Calculated properties

Crystal & Space group & System & Functional & Remark & Result \\
\hline
CaAgSCl & R-3m & - & DFT (LDA) & - & atomic volume 21.4 Å³/atom \\
InAl2GaAsBi3 & Pm & under 3 GPa pressure & hybrid DFT (HSE06) & - & calculated band gap 0.00 eV \\
NbTi5C6 & P-3m1 & - & DFT (r2SCAN) & - & atomic volume 10.3 Å³/atom \\
CsAcSe2 & P6_3/mmc & - & hybrid DFT (HSE06) & - & calculated band gap 3.29 eV \\
Zn7S2Se3Te2 & R3m & - & HSEsol+SOC & - & calculated band gap 0.91 eV \\
ordered In0.5Ga0.5Te & P3m1 & +2.4% (0001) biaxial strain & DFT (LDA) & without LO-TO splitting & highest-frequency Γ mode without LO–TO splitting 243 cm^-1 \\
Mo2Cu & I4/mmm & - & DFT (LDA) & - & density of states within about 0.2 eV of the Fermi energy 1.051 states/eV per atom; avg. Fermi velocity vF 2.661 10⁵ m/s \\
IrAu3 & I4/mmm & - & DFT (LDA) & - & density of states within about 0.2 eV of the Fermi energy 1.110 states/eV per atom; avg. Fermi velocity vF 2.565 10⁵ m/s \\